Calculated properties

| Crystal | Symmetry | Case | Method | Remark | Net p spin on the atom (in its PAW sphere) [electrons] |
|---|---|---|---|---|---|
| monoclinic Ga2O3 | - | Pd_{Ga}, charge -1, spin 1, on the Ga site with 6 O at a mean 2.00 Å, about Cs symmetry, nucleus: O with 2 Ga at 1.80 to 1.89 Å and 1 Pd at 2.16 Å, 2.16 Å from the atom with the most spin, mean of 2 alike | HSE06 | - | 0.084 |
| α-Al2O3 | R-3c | Ge on Al's site next to Ge on Al's site, charge -1, spin 1/2, about C1 symmetry, nucleus: O with 2 Al at 1.80 to 1.92 Å and 2 Ge at 1.90 to 2.15 Å, 1.9 Å from the atom with the most spin | HSE06 | this charge is never the stable one | 0.048 |